First-principles data

Calculations on Y3Si6N11 (P4bm) with an estimate of Ce³⁺'s light (r2SCAN+U ΔSCF and a learned potential's force constants, scaled to measurement) yield an estimated photon energy of 5d → 4f emission from trivalent cerium of 2.09 eV.

Calculations on monoclinic CaMn2Bi2 intermetallic (P2_1/m) with r2SCAN+rVV10 yield an energy separation to the next conduction band at the CBM of 0.09 eV, a minimum energy spacing between the highest and second-highest valence bands near the band edge of 0.03 eV, an effective hole mass mh* along the direction of smallest mass of 0.23 m_0, a maximum eigenvalue of the hole effective-mass tensor of 2.64 m_0, a depth of the highest opposite-spin valence state below the valence band maximum of 0.00 eV and a VB1–VB2 splitting at the VBM of 0.78 eV.

With r²SCAN, we obtain for the (10-10) hexagonal Ti2SiC surface (P6_3/mmc) (remark: on (10−10), with the saddle 0.51 eV below the gas) a r2SCAN H2O(g) dissociative chemisorption barrier of 0.00 eV.

With r2SCAN+rVV10, we obtain for monoclinic SiTeS (P2_1/c) a hydrogenic donor ionization energy ED of 170.7 meV, a hydrogenic donor radius of 5.6 Å and a static dielectric constant for point-charge screening of 7.5.

With r²SCAN, we obtain for cubic Pt7Al intermetallic (Fm-3m) a crystal density of 19.19 g/cm^3, an energy above the convex hull of competing phases of 27 meV atom⁻¹, an atomization energy per atom of 5.75 eV atom⁻¹ and a N(EF) of 1.16 per eV per atom.

Calculations on MgHf5N6 (C2/m) with r²SCAN yield a volume of 11.4 Å³/atom.

With r2SCAN+U, we obtain for Magnéli phase Ti9O17 a compression modulus of 205 GPa.

Calculations on tetragonal scandium indium oxide (Sc6In3O2) (I4/mmm) with r2SCAN+rVV10 yield a crystal density of 4.89 g/cm^3, an energy above the convex hull of competing phases of 107 meV atom⁻¹, an atomization energy per atom of 4.99 eV atom⁻¹ and a N(EF) of 0.43 per eV per atom.